Calculated properties

Calculations on a phosphorus atom occupying a sulfur lattice site (P_S) (site 1 of 2) in Ga2Cu2S3Te (C2) (1 out of 12) with HSE yield a computed widest band gap in the vicinity of the Fermi level of 1.420 eV and a computed energy gap between occupied and unoccupied states of 0.000 eV.

With GGA-PBEsol, we obtain for a sulfur atom occupying a selenium lattice site (S_Se) (site 2 of 2) in InY4Se3 (I4/mmm) (1 out of 15) a DOS within ~0.4 eV of EF of 0.325 states/eV per atom.